Computed values

Within PET-MAD-S 1.6 (machine-learned potential), Ga₂In₂As₃Sb [Amm2, orthorhombic] is found to have a wavenumber of the lowest-lying optical phonon at the Brillouin zone centre (negative if imaginary) of 40.07 cm⁻¹.

IrNb [P2/m, monoclinic] was studied in r2SCAN meta-GGA, where its wavenumber of the lowest-lying optical phonon at the Brillouin zone centre (negative if imaginary) equals 77.82 cm⁻¹.

PbSnSi [Imm2, orthorhombic] was studied in r2SCAN meta-GGA, where its wavenumber of the lowest-lying optical phonon at the Brillouin zone centre (negative if imaginary) equals 19.36 cm⁻¹.

lanthanum indium oxide [P6₃/mmc, hexagonal] (under uniaxial strain of -3% in the [11-20] direction) was studied in DFT (PBEsol), where its wavenumber of the lowest-lying optical phonon at the Brillouin zone centre (negative if imaginary) equals 66.12 cm⁻¹, its average ε_∞ equals 4.604 and its polarization-averaged long-wavelength refractive index equals 2.146.

Within r2SCAN meta-GGA, LiCa4P3N6 [Im-3m] (on the lattice of LiCa4B3N6) is found to have a wavenumber of the lowest-lying optical phonon at the Brillouin zone centre (negative if imaginary) of -680.4 cm⁻¹.

Within vdW-DF2, IrCdAgH₆ [F-43m, cubic] is found to have a wavenumber of the lowest-lying optical phonon at the Brillouin zone centre (negative if imaginary) of -361.6 cm⁻¹.

K₂GeBr₄ [C2/m, monoclinic] ((001) biaxial strain, ε = -1%) was studied in DFT (PBEsol), where its wavenumber of the lowest-lying optical phonon at the Brillouin zone centre (negative if imaginary) equals 26.20 cm⁻¹, its average ε_∞ equals 4.146 and its polarization-averaged long-wavelength refractive index equals 2.036.

GeSi₂C₃ [P3m1, trigonal] was studied in DFT (PBEsol), where its wavenumber of the lowest-lying optical phonon at the Brillouin zone centre (negative if imaginary) equals 112.9 cm⁻¹, its average ε_∞ equals 7.444, its polarization-averaged long-wavelength refractive index equals 2.728 and its n_e − n_o equals 0.056.

Within r2SCAN meta-GGA, Sn₂ZnC₃N₆ [C2/m, monoclinic] (16 GPa) is found to have a wavenumber of the lowest-lying optical phonon at the Brillouin zone centre (negative if imaginary) of -206.3 cm⁻¹.

BiSeO [I4/mmm, tetragonal] (4 GPa) was studied in DFT (PBEsol), where its wavenumber of the lowest-lying optical phonon at the Brillouin zone centre (negative if imaginary) equals 51.60 cm⁻¹.

Within DFT (PBEsol), SnAuCu [I4/mmm, tetragonal] ((001) biaxial strain, ε = +1%) is found to have a wavenumber of the lowest-lying optical phonon at the Brillouin zone centre (negative if imaginary) of 31.39 cm⁻¹.

Mg3Cd3Se5Te [P3m1] (-1.6% uniaxial strain along [0001]) was studied in DFT (PBEsol), where its wavenumber of the lowest-lying optical phonon at the Brillouin zone centre (negative if imaginary) equals 21.13 cm⁻¹.

CuAuSrGe₂ [I-4m2, tetragonal] ((001) biaxial strain, ε = +0.75%) was studied in PET-OMat-S (machine-learned potential), where its wavenumber of the lowest-lying optical phonon at the Brillouin zone centre (negative if imaginary) equals 22.61 cm⁻¹.

Within DFT (PBEsol), WHfSi₂C₄ [P3m1, trigonal] is found to have a wavenumber of the lowest-lying optical phonon at the Brillouin zone centre (negative if imaginary) of 50.37 cm⁻¹.

scandium sesquioxide [Pbcn, orthorhombic] was studied in DFT (PBEsol), where its wavenumber of the lowest-lying optical phonon at the Brillouin zone centre (negative if imaginary) equals 125.5 cm⁻¹, its average ε_∞ equals 5.022 and its polarization-averaged long-wavelength refractive index equals 2.241. Measurements on Sc2O3 (Ia-3) find an electronic permittivity of 3.96 (square of refractive index) and a refractive index of 1.994 (at 589 nm).

Within rVV10, Bi₂BaSe₄ [R-3m, rhombohedral] is found to have a wavenumber of the lowest-lying optical phonon at the Brillouin zone centre (negative if imaginary) of 26.74 cm⁻¹.

Within DFT (PBEsol), NbIrCoAl [F-43m] is found to have a wavenumber of the lowest-lying optical phonon at the Brillouin zone centre (negative if imaginary) of 164.5 cm⁻¹.

Sn₃Si₄C₃ [R3m, rhombohedral] ((0001) biaxial strain, ε = +3%) was studied in DFT (PBEsol), where its wavenumber of the lowest-lying optical phonon at the Brillouin zone centre (negative if imaginary) equals 39.00 cm⁻¹.

Al₂AuTi [P4/mmm, tetragonal] was studied in vdW-DF-cx, where its wavenumber of the lowest-lying optical phonon at the Brillouin zone centre (negative if imaginary) equals 131.8 cm⁻¹.

Within DFT (PBEsol), AuTi₄C₂S [P-6m2, hexagonal] is found to have a wavenumber of the lowest-lying optical phonon at the Brillouin zone centre (negative if imaginary) of 63.07 cm⁻¹, a ρ_ph(300 K) in the ab plane of 56.13 uOhm cm, a c-axis ρ_e-ph at room temperature of 71.69 uOhm cm, a total EPC strength λ of 0.738 and an electron MFP at room temperature of 3.503 nm.

Within HSE06 hybrid DFT, IrY₂Si [Amm2, orthorhombic] (under uniaxial strain of -2% in the [001] direction) is found to have a wavenumber of the lowest-lying optical phonon at the Brillouin zone centre (negative if imaginary) of 86.27 cm⁻¹.

Within WC, Zn₂ScHf [Fm-3m, cubic] (keeping the HfTiZn₂ lattice) is found to have a wavenumber of the lowest-lying optical phonon at the Brillouin zone centre (negative if imaginary) of 159.5 cm⁻¹.

Cu₂As [P4/nmm, tetragonal] was studied in DFT (PBEsol), where its wavenumber of the lowest-lying optical phonon at the Brillouin zone centre (negative if imaginary) equals 72.06 cm⁻¹.

V₃S₂ [I4/mmm, tetragonal] (6 GPa) was studied in rVV10, where its wavenumber of the lowest-lying optical phonon at the Brillouin zone centre (negative if imaginary) equals 96.54 cm⁻¹.